First-principles data

Crystal  Symmetry  Method  Remark  ΔEf [eV/atom]
Ga2PSb  P3m1  r²SCAN  -  -0.28
tetragonal In₅P₂As₃  No. 119  HSE  -  -0.35
cubic AgY₂Mg  No. 225  GGA-PBEsol  -  -0.17
monoclinic CdAgKS₂  No. 13  PET-OMAD-S (machine-learned potential)  -  -0.65
trigonal Mo₂W₂STe₇  No. 156  vdW-DF3-opt2  doubtful: it includes the strain energy of another functional's geometry  -0.21
monoclinic Ga₂PtPd₂  No. 5  HSE  -  -0.68
monoclinic Rh₂Cr  No. 8  GGA-PBEsol  -  -0.07
monoclinic TaKI₆  No. 12  rev-vdW-DF2  -  -0.99
rhombohedral ScSrBaSbO₆  No. 146  LAK  -  -3.03
monoclinic In₄Pd₃  No. 12  LDA  doubtful: it includes the strain energy of another functional's geometry  -0.36
hexagonal Pt₂Ge  No. 194  GGA-PBEsol  -  -0.24
orthorhombic BiTi₂Sb₃  No. 42  r²SCAN  -  -0.35
cubic SnCo₇  No. 225  LAK  doubtful: it includes the strain energy of another functional's geometry  0.15
cubic ZrCu  No. 221  MACE-MPA-0 (machine-learned potential)  -  -0.11
AgPdAu2In  P3m1  PET-OMat-S (machine-learned potential)  -  -0.15
tetragonal Ni₇LuCa₂P₃  No. 119  r²SCAN  -  -0.72
monoclinic cobalt pyrovanadate  No. 15  WC  doubtful: it includes the strain energy of another functional's geometry  -1.81
CaGeSe2O8  R-3m  r²SCAN  -  -1.18
Ba2TeSeS2  Pm  rev-vdW-DF2  -  -1.44
monoclinic Y₅Se₇  No. 12  r²SCAN  -  -2.18
trigonal Pt₂RuW₂Si₄  No. 156  HSE  -  -0.20
orthorhombic Co₄PtMn  No. 65  GGA-PBEsol  -  -0.03
Rb3CoH6  Fm-3m  r²SCAN  -  -0.27
trigonal HfTa₂S₂Se₄  No. 156  HSE06+D3(BJ)  doubtful: it includes the strain energy of another functional's geometry  -1.13